DFT-PBEsol gives Ta2CoRh3 (P-1) a mean separation ⟨d⟩ between cobalt and its 12 closest neighbors of 2.720 Å.
DFT-r2SCAN gives Ta3Co2Rh3 (Cmmm) a mean separation ⟨d⟩ between cobalt and its 12 closest neighbors of 2.736 Å.
DFT-r2SCAN gives W3Pt6Co2Cu (Cmmm) a mean separation ⟨d⟩ between cobalt and its 12 closest neighbors of 2.713 Å.
DFT-r2SCAN gives Ta2Al5Co (Cmmm) (remark: not the ground state) a mean separation ⟨d⟩ between cobalt and its 12 closest neighbors of 2.787 Å.
DFT-r2SCAN predicts that V2Ru2Co3Pt (Fmmm) has a mean separation ⟨d⟩ between cobalt and its 12 closest neighbors of 2.588 Å.
DFT-PBEsol gives Zr3Ir6FeCo2 (C2/m) (remark: not the ground state) a mean separation ⟨d⟩ between cobalt and its 12 closest neighbors of 2.733 Å and a mean separation ⟨d⟩ between iron and its 12 closest neighbors of 2.740 Å.